Calculated properties

SiGe₃C₄ (space group P4̄3m), -1.5% biaxial strain in the (111) plane by HSE06@PBE -> calculated E_gap 2.5 eV
β-Li₃N by HSE06@PBE -> calculated E_gap 2.3 eV [measured: Li3N (P6/mmm): band gap 2.2 eV (300 K)]
KTlTe (space group Pnma) by HSE06 hybrid DFT -> calculated E_gap 1.3 eV
HfTiC (space group R3m), +1% biaxial strain in the (10-10) plane by optB86b-vdW -> calculated E_gap 0.0 eV
tetragonal K₂SnBr₆, +1.2% biaxial strain in the (001) plane by PBE0@PBE -> calculated E_gap 3.3 eV
Ga₂SiO₅ (space group Pnnm), -0.5% biaxial strain in the (010) plane by HSE06@PBE -> calculated E_gap 5.0 eV
NiPd (space group R-3m), on the lattice of NiFe by DFT-LDA -> calculated E_gap 0.0 eV
diamond-cubic Ge (space group Fd3̄m), at 1.5 GPa by HSE06 hybrid DFT -> calculated E_gap 0.9 eV
ZrO₂ (space group Fm3̄m), on the lattice of CeO2 by HSE06 hybrid DFT -> calculated E_gap 4.4 eV [measured: unstrained ZrO2 (cubic fluorite, Fm-3m): band gap 5.8 eV (indirect)]
Ru₄Ge₃Si (space group R3), -0.75% biaxial strain in the (0001) plane by SCAN -> calculated E_gap 0.2 eV
PtAs2O6 (space group P-31m) by DFT (PBE) -> calculated E_gap 0.0 eV
rutile GeO₂ (space group P4₂/mnm) by HSEsol -> calculated E_gap 3.0 eV [measured: band gap 4.68 eV (rutile)]
ZnSnO₃ (space group R32) by PBEsol+D3(BJ) -> calculated E_gap 0.8 eV [measured: ZnSnO3 (phase not stated): band gap 3.5 eV (1e+20 carriers per cm³)]
GaAlN2 (space group R-3m) by GW (G₀W₀@PBE) -> calculated E_gap 3.4 eV
MoFeB₂ (space group Pmc2₁) by RPBE -> calculated E_gap 0.0 eV
AlB₂N₃ (space group C2/m) by HSE06 hybrid DFT -> calculated E_gap 4.4 eV